DFT results

## Cl on O's site in amorphous InGaZnO4, at an O site originally bonded to Ga at 1.83 Å, Zn at 1.93 Å, Zn at 1.96 Å
DD-PBE0 results
remark: a learned potential made the glass; not checked against measurements; one site in one model
reaction energy for filling the oxygen vacancy with ½Cl$_{2}$ (charge state 0 → +1, Fermi level at the CBM, negative if favorable): -2.05 eV
reaction energy for filling the oxygen vacancy with ½Cl$_{2}$ (charge state +2 → +1, Fermi level at the CBM, negative if favorable): -2.23 eV